| crystal | symmetry | system | functional | remark | result |
|---|---|---|---|---|---|
| Na/Pt(111) (single adatom) | - | - | PBEsol | the same calculation in r2SCAN+rVV10 missed its lab check on barriers | minimum activation energy for surface diffusion by hopping 0.026 eV |
| non-crystalline In–Ga–Zn oxide with [In]:[Ga]:[Zn] = 3:2:1 | - | O atom (bonded to 3 In and 1 Ga at 1.90 to 2.36 Å), no defects, quench #4 | LAK on r²SCAN geometries | such values missed their lab check; a learned potential made the glass | ¹⁷O quadrupolar coupling constant C_Q -1.89 MHz |
| the reaction HfCp2(NH)Cl2* → Hf(HCl)Cp2NCl* on Hf/N-terminated HfN(100) | - | - | harmonic transition-state theory on r²SCAN+rVV10//rev-vdW-DF2 | the same calculation in rev-vdW-DF2 missed its lab check on barriers; the path's real top is probably higher; probably too high; only an estimate, as no saddle converged | 200 °C forward rate constant, log10(k/s⁻¹) -19.6; 300 °C forward rate constant, log10(k/s⁻¹) -13.6; 400 °C forward rate constant, log10(k/s⁻¹) -9.4; log10(k_−1/s⁻¹), reverse step, T = 300 °C 9.1 |
| shorted parallel-plate capacitor made of (0001)-oriented WZ Al0.67Sc0.33N and (111)-oriented, titanium-terminated TiN electrodes | - | 8 cation planes thick, ordered alloy with zigzag chains of the rarer cation, rock-salt TiN strained to fit the film, abrupt single-domain model, polarized from bottom to top, with one N vacancy in the layer of cation plane 3 from the bottom, one per 55 Å², neutral cell, planes counted from the interface that the polarization points away from | r²SCAN+rVV10 | not checked against measurements; the electrode is strained by up to 5.6% | local band energy relative to EF in cation plane 7, with the defect minus without -0.16 eV; local band energy relative to EF in cation plane 8, with the defect minus without -0.08 eV |
| the reaction AlCpCl2* → AlCpCl* + Cl* on Al-terminated Ni2Al3(10-11) | - | - | rev-vdW-DF2 | this method missed its lab check | forward activation barrier from the adsorbed reactant 0.35 eV; Ea,app (from the gas-phase reactant) -2.12 eV |
| near-interface O vacancy with added NH, for a-HfO2 on a-In2O3 | - | at a depth of 2.4 Å in amorphous In2O3 from interface 1 | r2SCAN | one site in one model; the glass itself may hold the carrier; the passivant doesn't stay bonded at the defect; the defect moves or rebonds away from this site; includes a wider rearrangement of the stack; the same calculation in HSE06 missed its lab check | (+6/+5) charge transition level above the a-In2O3 VBM 0.18 eV; (+5/+3) charge transition level above the a-In2O3 VBM 0.70 eV |
| HCOOH adsorbed on Mo(110) precovered with 2.3 (EtCp) per nm² | - | 1.75 nm² cell | optB88-vdW//rev-vdW-DF2 | the same calculation in rev-vdW-DF2 missed its lab check on clean surfaces; the clean surface's cell may differ in width | change in adsorption energy relative to the clean surface (positive = weaker binding) 0.16 eV |
| AlN(0001), with NH2 on three in four of the top Al atoms and NH3 on the rest, then modified (NH2 replaced by F: 1.0 per nm²) | - | recoil ejection of AlF from the surface, whole AlF group kicked along the outward surface normal, 3 Al–N bonds to the surface, group's Al atom 2.52 Å below the topmost atom, 1.00 nm² cell, 0 K | r²SCAN molecular dynamics | not checked against measurements; may be off, as the trajectory didn't conserve energy well; the threshold for a recoil of one of its atoms alone could be quite different | ejection threshold energy, Al leaving as AlF(NH2)2 15.3 eV |
| amorphous GaZnO_x (Ga/Zn = 5/1) | - | O atom (bonded to 2 Ga and 2 Zn at 1.90 to 2.07 Å), no defects, quench #6 | LAK on r²SCAN geometries | such values missed their lab check; a learned potential made the glass | ¹⁷O quadrupolar coupling constant C_Q 1.42 MHz |
| reaction Ru(Me-amd)2(CO)2* → Ru(CH3NC(CH3)NCH2)(Me-amd)(CO)2* + H* on Al-terminated RuAl(100) precovered with 13.6 H per nm² | - | 1.61 nm² cell, Me-amd: N,N'-dimethylacetamidinate | rev-vdW-DF2 | this method missed its lab check on clean surfaces' barriers; it binds differently on the clean surface | difference in gas-referenced transition-state energy between the covered and clean surfaces (covered − clean) -1.96 eV |
| amorphous Si3N4 with 4.3 NH2/nm² and 4.3 NH/nm² | - | band of the rock of NH2 bonded to Si (3 modes per cell) at the reacting site before the step N-H* + Hf(NMe2)4 → N-Hf(NMe2)3* + HNMe2, 1.2 nm² per periodic cell | PBEsol | not checked against measurements; one small patch, and a learned potential made the glass | surface-normal component of the infrared intensity per cell 8.2 km/mol |
| amorphous In-Ga-Zn oxide (In:Ga:Zn = 2:1:2) | - | O atom (neighbours Ga at 1.82 Å (which has 4 O), Zn at 2.02 Å (3 O), In at 2.31 Å (6 O), In at 2.42 Å (6 O); 3.15 Å from the defect) at an O vacancy holding one H (charge +1; as H on metal; the missing O was bonded to 3 In and 1 Zn; nearest metals In at 1.8 Å, Zn at 2.0 Å, In at 2.2 Å, Ga at 3.5 Å and Zn at 3.7 Å) | LAK on r²SCAN geometries | such values missed their lab check; a learned potential made the glass; includes a lasting rearrangement of the glass | ¹⁷O quadrupolar coupling constant C_Q -2.54 MHz; EFG tensor asymmetry 0.79 |
| amorphous SiO2 sandwiched between W(110) electrodes with 1.8 additional O atoms/nm² | - | O vacancy (1.7 Å into the amorphous SiO2 from the electrode's outer plane; nearest its centre are Si at 1.1 Å, O at 1.9 Å and W at 2.0 Å) in a stack | PBEsol on r²SCAN geometries | atoms' shifts narrowly missed their lab check; one small model of the interface; the stack has a lower, rebuilt form | initial-state contribution to the defect-induced Si 2p binding-energy shift of an atom 1.1 Å from the defect's center -0.26 eV; initial-state contribution to the defect-induced O 1s binding-energy shift of an atom 1.9 Å from the defect's center -0.17 eV; initial-state contribution to the defect-induced W 4f binding-energy shift of an atom 2.0 Å from the defect's center -0.34 eV; initial-state contribution to the defect-induced W 4f binding-energy shift of an atom 2.2 Å from the defect's center -0.15 eV; initial-state contribution to the defect-induced O 1s binding-energy shift of an atom 2.4 Å from the defect's center -0.24 eV; initial-state contribution to the defect-induced O 1s binding-energy shift of an atom 2.6 Å from the defect's center 0.28 eV |
| bilayer of BiTeCl (Cl-Bi-Te from the bottom) on BiTeCl (Te-Bi-Cl from the bottom) in AbC AbC stacking | - | stacking written from the bottom layer up, anion sites capitalized | optB86b-vdW | not checked against measurements | VBM relative to the vacuum level above -5.942 eV; CBM energy referenced to the top-surface vacuum level -4.200 eV |
| zircon-type ZrSiO4 | - | Zr vacancy (V_Zr), net spin moment: 1 μB for charge -1, 0 μB for charge -2 | r2SCAN | one charge is never the lowest (negative U); from an extrapolated curve; such barriers missed their lab check, and real ones can be far lower | classical e⁻ capture barrier (CCD curve crossing, q_initial = -1) 2.12 eV; classical activation energy for hole capture at charge -2, from the CC diagram 0.01 eV; Marcus-theory energy barrier to hole capture, initial charge -2 0.00 eV |
| gas-phase protolytic ligand exchange between In(CH3)3 and CH3C(O)OH forming In(CH3C(O)O)(CH3)2 and CH4 | - | - | ωB97X-D3(BJ) | - | distance between the newly bonded In and O atoms in the first product 2.24 angstrom; Mayer bond order (MBO) of the newly formed In–O bond in the first product 0.83; charge on In in the first product from Hirshfeld population analysis 0.64 e; H–C internuclear separation for the new bond in the second-listed product 1.10 angstrom; Mayer's bond order for the new hydrogen-carbon bond in the second-listed product 1.00 |
| gaseous Ru(C6H6)(cod) | - | name: (benzene)(1,5-cyclooctadiene)ruthenium | G0W0@ωB97X-D3(BJ)//ωB97X-D3(BJ) | not checked against measurements | ionization energy of occupied level 1, counted from the highest, degenerate levels grouped 6.8 eV; ionization energy of occupied level 2, counted from the highest, degenerate levels grouped 6.9 eV; ionization energy of occupied level 3, counted from the highest, degenerate levels grouped 7.4 eV; ionization energy of occupied level 4, counted from the highest, degenerate levels grouped 7.9 eV; ionization energy of occupied level 5, counted from the highest, degenerate levels grouped 8.7 eV; ionization energy of occupied level 6, counted from the highest, degenerate levels grouped 10.5 eV |
| reaction RhCp(CO)2* → Rh(cyclo[CCHCHCHCH])(CO)2* + H* on Rh(211) precovered with 11.2 H per nm² | - | slab cell with a surface area of 1.78 nm² | harmonic transition-state theory on RPBE//rev-vdW-DF2 | the barrier may be too low, as DFT didn't follow the whole path; DFT didn't follow the whole path; the saddle is mainly another motion than the bond's breaking; may be too fast, as any rise to the separated fragments isn't counted | log10(sr) at 300 °C, with sr the reactive sticking coefficient without blocking by the layer -1.5 |
| Ti substituting for Cu at the coincidence interface of Al-terminated θ-CuAl2(001) with O-terminated α-quartz SiO2(0001) | - | one solute atom per 1.08 nm², matched at 3:5 surface cells, rotated by 15°, SiO2 strained by 3.5% and -0.4% | r2SCAN | not checked against measurements; an idealized interface, with no sites tried inside the SiO2; the partner has distorted; may depend strongly on the coverage; the conductor would break within itself first; the fracture surfaces are metastable; the bare oxygen-rich face may have a lower form | substitutional-solute segregation energy to the CuAl2 fracture surface from bulk CuAl2 (negative for favorable segregation) -0.59 eV |
| gaseous GaMe3(py) | - | name: trimethyl(pyridine)gallium | binary-encounter-Bethe (BEB) theory on Hartree-Fock orbitals with an ωB97M-V threshold | not checked against measurements | total cross section for ionization by electron impact at 10 eV 0.341 Å²; total cross section for ionization by electron impact at 12 eV 1.27 Å²; total cross section for ionization by electron impact at 15 eV 3.55 Å²; total cross section for ionization by electron impact at 20 eV 8.62 Å²; total cross section for ionization by electron impact at 30 eV 16.1 Å²; total cross section for ionization by electron impact at 50 eV 22.5 Å² |
| m-ZrO2 | - | Ti incorporated on the Zr sublattice complexed with Ca incorporated on the Zr sublattice (Ti_Zr–Ca_Zr), most stable geometry for each charge state | DD-r²SCAN | the pair may not be bound; the supercell may bias an open shell's anisotropy; not checked against measurements | minimum principal component of the elastic dipole tensor, charge state -3, Fermi level at the valence band maximum (positive for expansion) 4.9 eV; median eigenvalue of Pij for q = -3 and EF = Ev (positive = lattice expansion) 5.3 eV; P1 in the -3 charge state for EF = Ev (elastic dipole principal values ordered P1 ≥ P2 ≥ P3, positive for dilatation of the crystal) 20.3 eV |
| reconstructed hydroxylated (0001) surface of hexagonal La2O3, carrying OH groups, following adsorption of 5.0 HF per nm² | - | 1.20 nm² slab cell | RPBE//r²SCAN+rVV10 | a rebuilt layer, which a real surface needn't reach | E_vac(modified) − E_vac(unmodified), each relative to the potential deep in the slab 0.85 eV |
| wurtzite ZnS with 33.3% Cd on the cation sublattice | - | cell and ions relaxed to zero stress, one Zn32Cd16S48 SQS cell, single ferroelectric domain | PBEsol | not checked against measurements | piezoelectric coefficient e33 0.27 C/m²; piezoelectric coefficient e31 -0.19 C/m²; piezoelectric coefficient e15 -0.13 C/m²; piezoelectric modulus e31,f of a laterally clamped film -0.29 C/m² |
| an O vacancy near the interface of amorphous HfO2 on amorphous Al2O3 | - | 5.0 Å into the amorphous Al2O3 from interface 1, at a site bonded to 3 Al | HSE06 | one site in one model; shallow levels aren't counted; includes a wider rearrangement of the stack; a lower state of another sort isn't counted; a lower structure may be missing | equilibrium trap charge state with EF at Ev of a-HfO2 2 e; thermodynamically stable charge state for EF at the a-HfO2 CBM 0.00 e |
| ligand-transfer intermediate in the gas-phase reaction W(CH3)3F3 + Al(CH3)3 → W(CH3)4F2 + Al(CH3)2F | - | total spin 0, having both the existing and the new bonds | ωB97X-D3(BJ) | - | W–F distance (bond broken in the reaction) 2.20 angstrom; bond order (Mayer) of the W–F bond broken on going from reactants to products 0.30; Al–C distance (bond broken in the reaction) 2.16 angstrom; bond order (Mayer) of the Al–C bond broken on going from reactants to products 0.49; W–C separation for the bond created by the reaction 2.40 angstrom; Mayer bond order of the W–C bond formed in the reaction 0.58 |
| rutile GeO2 | - | Fe incorporated on the Ge sublattice (Fe_Ge), M_tot = 4 μ_B at q = 0, M_tot = 5 μ_B at q = -1, metastable state at q = 0 | DD-r²SCAN | such values missed their lab check | photoluminescence linewidth at 0 K for recombination of a conduction-band electron with the defect in charge state 0 0.71 eV |
| ZnGaInO4 | P2/m, no. 10 | W incorporated on the In sublattice (W_In), Ga and Zn ordered in rows, charge +2, spin 1/2, on the In site with 6 O at a mean 2.19 Å, about Ci symmetry, nucleus: W with 6 O at 1.92 to 2.04 Å, part of the defect and with the most spin | r²SCAN on HSE06 geometries | transition-metal guests' couplings missed their lab check; sensitive to the k-mesh; the orbital term is left out, and may be large; the isotropic part lacks core polarization; in a test radical the isotropic part was over 25% off the all-electron value | b(¹⁸³W) (hyperfine tensor with A∥ = a + 2b) -27.3 MHz |
| first transition state in the aqueous cleavage of the Ge-Ge bond of GeH2(GeH3)-GeH3 (a cluster model of germanium) by OH⁻ | - | 4 further explicit waters, etchant at 1 mol/L, direct path with no adduct; at this point: Ge-O forms and Ge-Ge breaks | ωB97M-V/SMD//B3LYP-D4 | - | Ge-Ge Wiberg bond order (bond to the leaving group) 0.79; IAO charge on the central Ge atom 0.34 e; IAO partial charge of the leaving germanium atom 0.06 e; Wiberg bond index of the forming Ge–O bond 0.25 |
| silicon dangling bond back-bonded to three N atoms with an O atom added, near the interface of Si3N4 on the polar faces of Al0.25Ga0.75N | - | 1.0 Å deep in a-Si3N4 on N-face Al0.25Ga0.75N (000-1), interface 2 | HISS | one site in one model; shallow levels aren't counted; a lower structure may be missing; the passivant also bonds to other atoms; its rebonding leaves an atom further out short of a bond | stable defect charge at EF − EV = 0, with EV that of Al0.25Ga0.75N 1 e; q(EF = E_CBM), Al0.25Ga0.75N -1 e |
| gaseous SnHEt3 | - | name: triethylhydridotin | G0W0@ωB97X-D3(BJ)//ωB97X-D3(BJ) | not checked against measurements | ionization energy of occupied level 8, counted from the highest, degenerate levels grouped 15.4 eV; ionization energy of occupied level 9, counted from the highest, degenerate levels grouped 15.8 eV; ionization energy of occupied level 10, counted from the highest, degenerate levels grouped 20.1 eV; ionization energy of occupied level 11, counted from the highest, degenerate levels grouped 23.9 eV |
| glassy GeSe2 | - | one Xe atom | PBE0-D3(BJ) on r²SCAN+rVV10 geometries | not checked against measurements; a learned potential made the glass; in some cells counted from a lower form of the glass | median lowest-site insertion energy E_ins (5 cells, free-gas reference, negative = bound) -0.28 eV |
| α-cristobalite SiO2(101) at a hydroxyl coverage of 4.9 nm⁻² (one OH per silanol Si) | - | reaction O-WF5* + H2Se → O-WF4(SeH)* + HF (co-reactant's ligand exchange; following O-H* + WF6 → O-WF5* + HF; the grafted W is bonded to one O of the surface), A_cell = 1.63 nm² | r²SCAN+rVV10 | - | d_W–Se (newly formed bond, final state) 2.52 angstrom; d_H–O (newly formed bond, final state) 0.97 angstrom |